Calculated properties

AuBiTeSe [No. 160] by PET-OMAD-S (machine-learned potential) → average volume per atom 25.3 Å³ per atom
boron phosphide [No. 187] by GFN1-xTB (tight binding) → G_VRH 37.40 GPa, Young's modulus E in the Hill approximation 96.37 GPa, relative energy E_rel (reference: P63/mmc structure) 1.48 meV atom⁻¹, Voigt-Reuss-Hill Poisson ratio ν_VRH 0.288; vs observed: BP (F-43m): shear modulus = 136 GPa, Young's modulus = 324 GPa, Poisson's ratio = 0.19